compound	symmetry	method	mean electron mass [electron masses]
SrHf(BO$_{3}$)$_{2}$	R$\bar{3}$	r²SCAN	1.60